First-principles data

A surface Ru atom (bonded to 9 Ru, and to Cl of the adsorbate; 1.2 Å below the adsorbate-free surface's top heavy atom) beside intact adsorbed GeCl4 on Ru(0001), with a quarter layer of O in hcp hollows (2×2) (coverage 0.99 per nm²) was studied in r2SCAN ΔSCF on r2SCAN+rVV10 geometries (remark: its lab check passed, but had no case like this; at best metastable, as a reacted form is lower), where its E<sub>B</sub>(Ru 3d5/2) (E<sub>F</sub> = 0, calibrated to one experimental line) equals 279.60 eV, its ruthenium 3d5/2 core-electron binding energy shift (ΔCEBE) from the same level in the substrate equals -0.40 eV, its Ru 3d5/2 BE shift from the substrate line (initial-state part only) equals -0.36 eV and its relaxation contribution to the Ru 3d5/2 chemical shift with respect to the substrate peak equals -0.04 eV.
A Ru atom (in O3Ru; bonded to 3 O, and to In of the surface) of reacted RuO4 (split into O3Ru (on In and P) and O (on In and P)) on bare InP(110) (coverage 0.68 per nm²) was studied in r2SCAN ΔSCF on r2SCAN+rVV10 geometries (remark: its lab check passed, but had no case like this; its calibration, in a metal, may not carry over; other products may be lower; less sure, as electrons probably drifted into a level that the hole pulls down; less sure for a transition metal in a compound), where its BE(Ru 3d5/2) relative to E<sub>vac</sub> of the surface prior to adsorption (single-line experimental calibration) equals 286.14 eV.
Within HSE06 ΔSCF on r2SCAN+rVV10 geometries, a Ru atom (in a molecule with no bond to the surface; bonded to 10 C) of intact adsorbed Ru(EtCp)2 on clean MgO(100) (coverage 0.71 per nm²) (remark: its lab check passed, but had no case like this; its calibration, in a metal, may not carry over; less sure for a transition metal in a compound) is found to have a BE(Ru 3d5/2) relative to E<sub>vac</sub> of the surface prior to adsorption (single-line experimental calibration) of 284.84 eV.
Within r2SCAN ΔSCF on r2SCAN+rVV10 geometries, a surface Ru atom (bonded to H, 6 Al and 4 Ru; level with the adsorbate-free surface's top heavy atom) beside intact adsorbed dicobalt hexacarbonyl tert-butylacetylene on bare RuAl(110) (coverage 1.00 per nm²) (remark: its lab check passed, but had no case like this; partly dissociated, with a bond stretched by over 18%; its calibration, in a metal, may not carry over; at best metastable, as a reacted form is lower) is found to have an E<sub>B</sub>(Ru 3d5/2) (E<sub>F</sub> = 0, calibrated to one experimental line) of 278.58 eV.